When Cd substituting for Pd (next to 4 Ag and 8 Pd) in AgPd₃ (Cmmm) (sublattice concentration 1/27) is calculated with HSE06 hybrid DFT, the ΔE_sub is -1.4 eV.
We ran TM on the (100) surface of TiPtAu (P4/nmm) (10.1 Å film) and found that its near-Fermi-level density of states (DOS, window half-width ≈ 0.2 eV) is 0.767 states/eV per atom.